First-principles data

Within HSE06-D3(BJ)//r2SCAN+rVV10, the reaction O-H* + O-NbCl4* → (O)2NbCl3* + HCl (later ligand exchange; following O-H* + NbCl5 → O-NbCl4* + HCl; the grafted Nb is bonded to one O and one OH of the surface) on OH-terminated amorphous SiO2 (4.1 OH/nm²) (1.45 nm² slab cell) (remark: not checked against measurements; one patch of a glass that a learned potential made) is found to have a reaction energy (to the separated products) of 0.77 eV, a reaction energy (to the separated products, at the best site found) of 0.64 eV, a reaction energy (to the adsorbed products, before desorption) of 0.41 eV and a desorption energy of the gaseous product of 0.36 eV.

Within HSE06-D3(BJ)//r2SCAN+rVV10, the etch step (*Si)2Si(OH)2 + OH(g) → (*Si)Si(OH)3 + *Si• (OH• breaking the Si-Si back bond; once the site has reacted with 1 H2O) on Si(111) covered by 1 ML H (one per top Si atom) (lateral cell area of 1.15 nm²) (remark: not checked against measurements; its electronic state is in doubt) is found to have a reaction energy (from the separated reactants to the product, at the best site found) of -2.83 eV.

The reaction Si-O + NH3 → Si-NH2 + H-O of one molecule with one Si-O bond in amorphous phase of Zn2SiO4 (at one 1.65 Å bond selected for low product energy, attacked Si coordinated by 4 O, leaving O by 1 Si and 2 Zn, its other bonds at 119° and 123° to the breaking bond) was studied in r2SCAN on r2SCAN+rVV10 geometries (remark: the same calculation in r2SCAN+rVV10 missed its lab check on reaction energies; a learned potential made the glass; other bonds change too; the search is unsure in glasses with a metal), where its reaction energy (from the free gas and the empty glass, negative if favourable) equals -0.07 eV.

Within RPBE//rev-vdW-DF2, the reaction HCOOH* → HCOO* + H* on Ru(0001) precovered with 2.9 TMM per nm² (1.02 nm² cell, tmm: trimethylenemethane) (remark: not checked against measurements) is found to have a reaction energy (each species adsorbed separately) of -0.98 eV.

the decomposition of chemisorbed or physisorbed SiClCH3 to surface-bound SiCH3 and Cl on Co/Si-terminated CoSi2(110) was studied in rev-vdW-DF2 (remark: not checked against measurements), where its reaction energy (each species adsorbed separately) equals -0.39 eV.

Within rev-vdW-DF2//r2SCAN+rVV10, the reaction ZnEt* → Zn* + Et* (further dissociation; following ZnEt2 → ZnEt* + Et*; the grafted Zn is bonded to three Rh of the surface) on uncovered Rh(111) surface (0.99 nm² slab cell) (remark: not checked against measurements; its electronic state is in doubt; r2SCAN+rVV10's magnetism here may be an artefact) is found to have a reaction energy of 0.13 eV and a reaction energy (to the product, at the best site found) of -0.03 eV.

Within rev-vdW-DF2, the step Mo(N(CH3)2)4(NH2)* -> Mo(N(CH3)2)4* + NH2* on the Mo/N-terminated β-Mo2N(001) slab (remark: this method puts whole depositions too far uphill) is found to have a reaction energy (each species adsorbed separately) of 0.13 eV.

Within rev-vdW-DF2, the reaction ZrCp2Cl* → ZrCp2* + Cl* on Al-terminated D023-ZrAl3(110) (remark: this method puts whole depositions too far uphill) is found to have a reaction energy (each species adsorbed separately) of 0.09 eV.

Within rev-vdW-DF2//r2SCAN+rVV10, the reaction CH3* → CH2* + H* (decomposition of an adsorbed fragment; the group's H moves to a surface N atom that is three or more bonds from its site, and its C atom bonds to a surface In atom that is two bonds from its site) at two bonded surface atoms (In-CH3 and N-H) on otherwise clean (11-20)-oriented InN surface (1.40 nm² slab cell) (remark: not checked against measurements) is found to have a reaction energy of 0.78 eV and a reaction energy (to the product, at the best site found) of -0.76 eV.

Within optB88-vdW//rev-vdW-DF2, the surface step Al(CH3)2Cl* → Al(CH3)Cl* + CH3* on aluminum/copper-terminated η2-CuAl(001), cell axes b < c < a (remark: this method puts whole depositions too far uphill) is found to have a reaction energy (each species adsorbed separately) of -0.20 eV.

Within PBE0-D3(BJ) on r2SCAN+rVV10 geometries, the reaction Si-O + H2 → Si-H + H-O of one molecule with one Si-O bond in amorphous phase of Si4O5N2 (single typical site: bond length 1.65 Å, Si under attack with 2 O and 2 N neighbors, departing O with 2 Si neighbors and a bond angle of 139°) (remark: the same calculation in r2SCAN+rVV10 missed its lab check on reaction energies; a learned potential made the glass) is found to have a reaction energy (from the free gas and the empty glass, negative if favourable) of 1.88 eV.

Within optB88-vdW//rev-vdW-DF2, the decomposition of chemisorbed or physisorbed SiI4 to surface-bound SiI3 and I on Si/Ti-terminated Ti5Si3(0001) (remark: not checked against measurements; the program warned about an electronic state) is found to have a reaction energy (each species adsorbed separately) of -3.36 eV.